Calculated properties

crystal & symmetry & case & method & result & lab value \\
\hline
hexagonal Co3 Ge2 Sn1 & P6/mmm, no. 191 & - & r2SCAN & net magnetic moment μ 0.0 μB per atom & - \\
rhombohedral Au1 In1 O2 & R-3m, no. 166 & - & HSE06 & calculated energy band gap 1.1 eV & - \\
trigonal Cl1 Cs2 H2 O6 P2 Sc1 & P-3, no. 147 & - & r2SCAN & net magnetic moment μ 0.0 μB per atom & - \\
triclinic Na6 O8 Xe1 & P-1, no. 2 & - & r2SCAN & net magnetic moment μ 0.0 μB per atom & - \\
CsVN2 & Immm & - & r2SCAN & cell volume per atom 23 Å³ per atom & - \\
BaCa2 & P-3m1 & - & r2SCAN & net magnetic moment μ 0.0 μB per atom & - \\
tetragonal Al1 Mn1 Si1 & I4mm, no. 107 & temperature: 300, grain: 20, mass of: Al, mass: 69.7 & Boltzmann equation in r2SCAN, with Al's mass set to 69.7 & directionally averaged κL at room temperature from the r2SCAN phonon BTE with one element's mass altered 20.19 W/m-K; maximum directional κL at room temperature from the r2SCAN phonon Boltzmann transport equation with one element's mass modified 21.98 W/m-K; κ_lat along the lowest-conductivity axis (T = 300 K, BTE, r²SCAN, mass of one atomic species changed) 16.60 W/m-K; κ_lat anisotropy ratio (max/min) at room temperature from the r2SCAN phonon BTE with mass substitution on a single element 1.32; orientationally averaged lattice thermal conductivity κl at room temperature with monoisotopic elements and mass substitution on one species (Peierls–Boltzmann equation, r2SCAN) 20.32 W/m-K; average frequency-normalised phonon broadening at room temperature from Boltzmann transport in r2SCAN with a modified mass for one element 0.60 % & - \\
monoclinic Cs1 Ga4 Na3 Sb16 & P2_1/m, no. 11 & - & r2SCAN+rVV10 & cell volume per atom 32 Å³ per atom & - \\
tetragonal Al5 La4 O24 Si2 Sr4 Ta1 & P-42m, no. 111 & - & HSE06 & calculated energy band gap 4.9 eV & - \\
rhombohedral C4 Pa1 Th3 & R-3m, no. 166 & - & r2SCAN & D_calc 10.87 g/cm^3; formation energy ΔEcp relative to the most competing phases -4 meV atom⁻¹; atomization energy per atom 7.28 eV/atom; DOS at the Fermi level 0.31 per eV per atom & - \\
tetragonal Ba2 Nb1 O6 Tl1 & I4/m, no. 87 & - & HSE06 & net magnetic moment μ 0.0 μB per atom & - \\
KSnSb & P3m1 & temperature: 600, bands: hse06, carriers: electrons, doping: 19 & strained cells' levels (r2SCAN, without spin-orbit coupling) & deformation potential constant E1 for electrons 1.8 eV & - \\
Ca2YS3 & P-3m1 & - & r2SCAN & ΔEf -2.4 eV/atom & - \\
MgHf2Co2CuSb3 & P3m1 & - & r2SCAN & net magnetic moment μ 0.0 μB per atom & - \\
triclinic Ag4 Al1 Cd4 Ga3 Se6 Te6 & P1, no. 1 & - & r2SCAN & ΔEf -0.5 eV/atom & - \\
c-BN & - & - & LDA & D_calc 3.59 g/cm^3; formation energy ΔEcp relative to the most competing phases -1364 meV atom⁻¹ & density = 3.45 g/cm³ (zincblende, experimental, not X-ray) \\